Task: estimate the DD-r2SCAN + one-dimensional multiphonon theory with HSE06 coupling result for a titanium interstitial defect (Ti(i)) in β-Si3N4 (net spin 3 μB at charge +1 and 2 μB at charge 0) (remark: one charge is never the lowest (negative U); the carrier changes its orbital on the way; from an extrapolated curve; other routes probably dominate; such values missed their lab check badly, and real capture can be far faster).
Answer: σ_n (direct multiphonon, 300 K, q = +1) 3e-18 cm²

Task: estimate the HSE06 on r2SCAN geometries result for an O atom (bonded to 3 In; 3.68 Å from the defect) at an O vacancy (charge +2; the missing O was bonded to 2 In and 1 Ga; nearest metals Ga at 1.9 Å, In at 2.2 Å, In at 2.2 Å, In at 3.4 Å and In at 3.8 Å) in amorphous mixed oxide of indium, gallium and zinc in the atomic proportions 3:1:1 (remark: such values missed their lab check; a learned potential made the glass; includes a lasting rearrangement of the glass).
Answer: ¹⁷O quadrupole coupling constant (C_Q) 4.31 MHz

Q: What does PBEsol ΔSCF on r2SCAN+rVV10 geometries give for a surface Ru atom (bonded to 6 Al and 4 Ru, and to 3 C of the adsorbate; 0.1 Å above the adsorbate-free surface's top heavy atom) beside reacted hexafluorobutadiene (split into 3 × F (on Al and Ru) and C4F3 (on Al and Ru)) on clean (110)-oriented RuAl surface (coverage 1.00 per nm²) (remark: its lab check passed, but had no case like this; its calibration, in a metal, may not carry over; other products may be lower)?
A: The ruthenium 3d5/2 electron binding energy below the Fermi level after calibration against a single experimental peak is 279.49 eV.

Task: estimate the r2SCAN-D4//ωB97X-D3(BJ) result for the gas-phase dissociative ionization e⁻ + HiPr-amd → iPr-amd⁺ (rearranged) + H + 2 e⁻ (parent molecule: N,N'-diisopropylacetamidine).
Answer: E_th (thermochemical, 0 K) 9.54 eV

Q: What does DFT (LDA) give for w-AlN:La with La at 8.33% of cation sites ((0001) film at -1% biaxial strain, one quasi-random Al44La4N48 cell, uniform polarization reversal through the layered hexagonal structure) (remark: not checked against measurements)?
A: The barrier height for polarization switching is 488.3 meV per formula unit, the energy of the switched state referenced to the as-built state, dopants staying on the same sites is 0.8 meV per formula unit and the spontaneous polarisation along c, taken as half the switched charge is 133.3 μC/cm².

Task: estimate the r2SCAN with semicore states result for amorphous In-Ga-Zn oxide (In:Ga:Zn = 1:3:6) (defect-free) (remark: such values missed their lab check; a learned potential made the glass).
Answer: mean size of the quadrupole coupling C_Q of ⁶⁷Zn (highest of 4 quenched samples) 25.3 MHz, scatter (1σ) of the mean size of the quadrupole coupling C_Q of ⁶⁷Zn (over 4 quenched samples) 1.2 MHz, mean size of the quadrupole coupling C_Q of ⁷¹Ga (mean over 4 quenched samples) 18.1 MHz, mean size of the quadrupole coupling C_Q of ⁷¹Ga (lowest of 4 quenched samples) 15.6 MHz, mean size of the quadrupole coupling C_Q of ⁷¹Ga (highest of 4 quenched samples) 20.7 MHz and scatter (1σ) of the mean size of the quadrupole coupling C_Q of ⁷¹Ga (over 4 quenched samples) 2.4 MHz

Q: What does r2SCAN+rVV10 give for the reconstructed clean β-Ga2O3(010) surface after adsorption of 7.3 HCl molecules per nm² (1.37 nm² cell) (remark: a rebuilt layer, which a real surface needn't reach)?
A: The valence band maximum of the slab's upper half relative to vacuum is -8.25 eV and the LUMO energy of the top half of the slab with respect to the vacuum level is -4.24 eV.

Q: What does rev-vdW-DF2 give for the reaction Ni(EtCp)* + O* → Ni(cyclo[C(CHCH3)CHCHCHCH])* + OH* on Ni(111) (remark: the barrier may be too low, as DFT didn't follow the whole path)?
A: The carbon-hydrogen distance in the activated complex (bond being broken) is 1.45 Å, the d_TS(H-O), forming bond is 1.15 Å, the rigid-slab imaginary frequency at the first-order saddle point, given as a positive number is 1067 cm-1, the net charge on the adsorbate at the saddle point (Bader partitioning) is -0.48 e and the change in forward activation energy on including zero-point energy is -0.16 eV.

Q: What does PBE0-D3(BJ) on r2SCAN+rVV10 geometries give for the reaction Hf-O + NH3 → Hf-NH2 + H-O of one molecule with one Hf-O bond in amorphous HfO2 network (lowest found in a search over such bonds) (remark: the same calculation in r2SCAN+rVV10 missed its lab check on reaction energies; a learned potential made the glass; the search is unsure in glasses with a metal; the attacked bond doesn't fully break)?
A: The product-state energy with the free molecule plus empty glass as the zero of energy (negative = more stable) is -0.54 eV.

Task: estimate the DFT (r2SCAN) result for a Ga atom (bonded to 6 O; 3.69 Å from the defect) at an O vacancy (charge 0; the missing O was bonded to 3 Ga; nearest metals Ga at 1.5 Å, Ga at 1.7 Å, Ga at 2.3 Å, Ga at 3.1 Å and Zn at 3.1 Å) in amorphous mixed oxide of indium, gallium and zinc in the atomic proportions 1:4:1 (remark: such values missed their lab check; a learned potential made the glass).
Answer: C_Q (e²qQ/h) of ⁷¹Ga -5.4 MHz and EFG asymmetry parameter η 0.67

Task: estimate the r2SCAN + Landauer transport result for the (10-13) twin boundary of MoP with the WC structure (remark: this method missed its lab check on pure metals' clean boundaries; may not be converged).
Answer: resistance–area product (RA) 1.50 fΩ m², 1 − T̄ (T̄ = mean electron transmission probability) 52.2 % and Landauer–Büttiker conductance per unit area 0.3480 ×10¹⁵ S/m²

Task: estimate the optB88-vdW//r2SCAN+rVV10 result for the reaction MoCl5 → MoCl5* (between the inhibitors) at a full inhibitor layer of iodoethane (bound by EtI → C2H4* + I* + ½ H2; 2.7 per nm²) on clean tungsten (110) surface (1.48 nm² cell) (remark: not checked against measurements; the inhibitors move aside, over an unknown barrier).
Answer: energy of the adsorbed products relative to the separated reactants -2.10 eV

Task: estimate the rev-vdW-DF2//r2SCAN+rVV10 result for the reaction O-H* + HfCl4 → O-HfCl3* + HCl on hydroxylated (0001) surface of hexagonal La2O3 with 10.0 OH groups per nm² (1.20 nm² cell) (remark: r2SCAN+rVV10 missed its lab check on barriers; a higher saddle may lie on the way; includes a rearrangement of the surface; other bonds change too; the saddle may be that of another motion; the slab has a lower form; the surface has many forms, and lower ones may exist).
Answer: activation barrier from the adsorbed state 1.35 eV

Task: estimate the RPBE//r2SCAN+rVV10 result for the reaction Ge (adatom) + Si (top layer) → Ge (top layer) + Si (adatom) (an adatom's exchange into the top layer) on clean Si0.5Ge0.5(001)-(2×1) at the in-plane lattice constant of Si (−2.0% strain) (2.36 nm² cell) (remark: not checked against measurements; one random arrangement of the alloy).
Answer: energy of reaction 0.35 eV

Task: estimate the LAK on r2SCAN geometries result for an O atom (bonded to 1 In, 1 Ga and 1 Zn; to 2 In and 1 Ga without the defect; 2.13 Å from the defect) at an O vacancy (charge +2; the missing O was bonded to 2 Ga and 1 Zn; nearest metals Zn at 2.0 Å, Ga at 2.2 Å, Ga at 2.3 Å, Ga at 2.5 Å and Ga at 3.3 Å) in amorphous mixed oxide of indium, gallium and zinc in the atomic proportions 2:1:1 (remark: such values missed their lab check; a learned potential made the glass).
Answer: ¹⁷O quadrupole coupling constant (C_Q) 3.59 MHz

Q: What does HSE06-D3(BJ)//r2SCAN+rVV10 give for the reaction SiH3CH3(g) → SiH2CH3* + H* (dissociative adsorption) at two neighbouring top atoms (bare Si and bare Si) on Si(111) surface with all other surface sites capped by H (1.15 nm² cell) (remark: not checked against measurements)?
A: The ΔE_ads before reaction (negative if bound) is -0.40 eV and the E(product) − E(separated reactants) is -2.68 eV.

Task: estimate the ωB97X-D3(BJ) result for gaseous Cr(PF3)3⁻ (sextet, anion of: tris(trifluorophosphine)chromium) (remark: a ground state's spin is unsure).
Answer: shortest Cr–P bond length (central atom to ligand) 2.196 Å, maximum centre-to-ligand Cr–P distance 2.228 Å, smallest ∠(P–Cr–P) 98 ° and widest P–Cr–P angle 161 °

Task: estimate the r2SCAN with HSE06 band edges result for a molybdenum interstitial defect (Mo(i)) in α-quartz GeO2 (remark: a lower state may be missing; less sure for a partly filled d or f shell; an unsure finite-size correction; the host's gap may be too narrow).
Answer: (4+/5+) defect level above the top of the valence band 1.18 eV, (4+/5+) defect level below the bottom of the conduction band 4.31 eV, (3+/4+) defect level above the top of the valence band 1.54 eV, (3+/4+) defect level below the bottom of the conduction band 3.94 eV, (2+/3+) defect level above the top of the valence band 2.95 eV and (2+/3+) defect level below the bottom of the conduction band 2.53 eV

Q: What does DFT (r2SCAN) give for a Zn atom (bonded to 4 O; 3.74 Å from the defect) at an O vacancy holding one H (charge -1; as H on metal; the missing O was bonded to 1 Ga and 2 Zn; nearest metals Zn at 1.6 Å, Zn at 1.7 Å, Zn at 2.1 Å, Zn at 2.2 Å and Zn at 3.3 Å) in amorphous mixed oxide of indium, gallium and zinc in the atomic proportions 1:1:4 (remark: not checked against measurements; a learned potential made the glass; it may ionize in a larger cell; metals trap two of the electrons, and in HSE06 such forms are almost never as stable as charge +1; includes a lasting rearrangement of the glass; without the cell's charged background, about 0.2 eV higher per unit of positive charge; with the core hole its sign may differ)?
A: The Zn 1s XPS binding energy shift (initial-state approximation) referenced to the mean of all Zn sites in the defect-free film is -0.07 eV and the change in the atom's initial-state Zn 1s binding energy on introducing the defect is 0.00 eV.

Q: What does DFT (r2SCAN) give for P substituting for Cu at the coincidence interface of Al-terminated θ-CuAl2(001) with TiN(001) (most stable site, one solute atom per 0.72 nm², matched at 1:4 surface cells, rotated by 0°, TiN strained by 0.3% and 0.3%) (remark: an idealized interface, with no sites tried inside the TiN)?
A: The shortest P-Al distance from the solute is 2.37 Å, the shortest P-Ti distance from the solute is 2.80 Å, the shortest P-Cu distance from the solute is 2.87 Å, the shortest P-N distance from the solute is 3.11 Å, the Bader partial charge of the P impurity atom is -2.20 e and the site volume of the P solute from Voronoi tessellation is 15.8 Å3.

Q: What does HSE06 ΔSCF on r2SCAN geometries give for a hydroxyl's O at interstitial H (charge +1) in amorphous mixed oxide of indium, gallium and zinc in the atomic proportions 1:1:2 (remark: a learned potential made the glass; some sites include a lasting rearrangement of the glass)?
A: The O 1s binding energy shift scatter (1σ, 23 sites) is 0.39 eV.

Task: estimate the rev-vdW-DF2 result for the reaction Ir(EtCp)(cod)(g) + Al(C2H5)3(g) → IrAl(s) + cyclo[C(CCH2)CHCHCHCH](g) + 7 C2H4(g) + H2(g) (cod: 1,5-cyclooctadiene) (remark: this method missed its lab check, putting depositions too far uphill).
Answer: reaction energy (electronic) 5.01 eV, reaction Gibbs energy at 200 °C with all gaseous species at partial pressures of 1 bar -1.02 eV, reaction Gibbs energy at 300 °C with all gaseous species at partial pressures of 1 bar -2.13 eV and reaction Gibbs energy at 400 °C with all gaseous species at partial pressures of 1 bar -3.22 eV

Task: estimate the DD-r2SCAN result for phosphorus substituting for oxygen (PO) in low quartz (SiO2) (net spin 1 μB at charge +2 and 2 μB at charge +1, in a metastable form at charge +1) (remark: it has rearranged away from the named sites; such values missed their lab check).
Answer: E_em^vert (e⁻ capture, initial q = +2) 3.19 eV, vertical photoionization energy for electron emission from charge state +1 8.68 eV, vertical emission energy for radiative capture of a hole by the defect in charge state +1 1.90 eV and optical ionization energy (vertical) for hole detrapping from charge +2 7.39 eV

Task: estimate the ωB97M-V/SMD//B3LYP-D4 result for Ge–O hydrolysis of SiGe oxide by liquid water (cluster model: Ge(OH)2F-OSiH3) (3 further explicit waters, in pure water, associative path) (remark: this method missed its lab check).
Answer: ΔG‡ at 25 °C (maximum rise in G from the reactants or any prior minimum) 28.0 kJ/mol and log10(k_Eyring/s⁻¹) per bond at 25 °C in pure water 7.9

Task: estimate the r2SCAN+rVV10 result for a substrate-free Hf0.5Zr0.5O2 film with a thickness of 8 cation layers, cut parallel to the (011) plane of the polar Pca21 crystal (polar axis c, Hf and Zr in alternate planes, with 1 HCl taken up on each face per 37 Å² cell) (remark: not checked against measurements; it may have no barrier to the lower form; sensitive to the arrangement of H; only metastable).
Answer: E_vac(P+ face) − E_vac(P− face) -2.61 eV

Task: estimate the ωB97M-V/SMD//B3LYP-D4 result for the combined attack of HF and H3O⁺ on GeH3-OH with Ge–O bond breaking in aqueous medium (3 further explicit waters, etchant at 1 mol/L, its parts already together, associative path) (remark: this method missed its lab check; in ωB97M-V/SMD it lies below a neighboring minimum, so is no barrier from that side).
Answer: ΔG_TS1 referenced to the separate reactants (Ge–F bond making and H transfer, T = 25 °C) 11.1 kJ/mol

Task: estimate the RPBE//rev-vdW-DF2 result for the reaction TiCpCl3* + H* → TiCl3* + CpH* on Si-terminated C54-TiSi2(111) (remark: the path may rise further; only an estimate, as no saddle converged).
Answer: E_TS − E_IS, with the reactants adsorbed separately as the initial state 2.68 eV

Q: What does DFT (PBEsol) give for NbN (Fm-3m) (remark: in r2SCAN the structure is unstable, or nearly so, even before it's strained)?
A: The lattice parameter a is 4.381 Å.
In experiments on it, a = 4.42 Å (rock salt).

Task: estimate the PBEsol ΔSCF on r2SCAN+rVV10 geometries result for a Si atom (bonded to O and 3 C) of intact adsorbed SiMe3(OMe) on Mo(110), with half a layer of O in threefold hollows (2×1) (coverage 0.89 per nm²) (remark: not checked against measurements; at best metastable, as a reacted form is lower; the hole is probably overscreened in this small cell).
Answer: core-level Si 2p3/2 binding-energy shift (relative to Si bonded to O and 3 C in gaseous SiMe3(OMe), after adding the adsorbate-free surface's work function) 0.11 eV

Q: What does hybrid DFT (HSE06) give for N migration by the vacancy mechanism in zinc-blende GaAs (F-43m) (path: the lowest for long-range travel, on As's site, paired with a vacancy of As, charge +1) (remark: a rival form or path lies close; the same calculation in r2SCAN missed its lab check)?
A: The ΔV_m (> 0 if the migration barrier rises under compression) is 9.4 Å3, the lowest slope of migration energy vs. tensile biaxial strain in the (001) plane among hop orientations is -78 meV/%, the dE_m/dε for in-plane biaxial strain, (001) plane (ε > 0 in tension, max. over orientations) is -2 meV/%, the smallest signed change in migration barrier per unit tensile strain over all orientations, uniaxial stress along [110] is -96 meV/% and the maximum strain derivative of the migration barrier over orientations, uniaxial stress along [110] (tensile strain positive) is 53 meV/%.

Q: What does LC-ωPBE-D3(BJ)/SMD//B3LYP-D4 give for the aqueous cleavage of the B-O bond of B(OH)2-OSi(OH)3 (a cluster model of borosilicate glass) by water (helped by H2PO4⁻) (3 further explicit waters, etchant at 1 mol/L, associative path) (remark: this method missed its lab check)?
A: The ΔG(separated reactants → reactant complex) at 25 °C is 6.6 kJ/mol, the Gibbs energy of activation Δ‡G for TS1 measured from the isolated reactants (formation of the B-O bond, 25 °C) is 25.1 kJ/mol, the relative Gibbs energy of intermediate 1 (adduct, 25 °C, separated reactants = 0) is 9.5 kJ/mol, the ΔG of TS2 vs. separated reactants (H transfer, 25 °C) is 9.2 kJ/mol, the relative Gibbs energy of the adduct INT2 (25 °C, separated reactants as zero) is 8.7 kJ/mol and the G_rel of the 3rd TS (B–O bond scission with H transfer, T = 25 °C, zero at isolated reactants) is 26.5 kJ/mol.

Q: What does HSE06 on r2SCAN geometries give for an H atom (neighbours Ga at 1.60 Å (which has 3 O), In at 2.20 Å (5 O); nearest O at 2.62 and 2.69 Å) at an O vacancy holding two H (charge +2; as one H on metal and a hydroxyl; the missing O was bonded to 1 In and 2 Ga; nearest metals Ga at 1.7 Å, In at 2.2 Å, Ga at 2.5 Å, Zn at 3.0 Å and Ga at 3.5 Å) in low-density non-crystalline InGaZnO4 (mass density 5.53 g/cm³) (remark: such values missed their lab check, which had only other elements; a learned potential made the glass)?
A: The C_Q(²H) is 0.069 MHz and the EFG asymmetry parameter η is 0.15.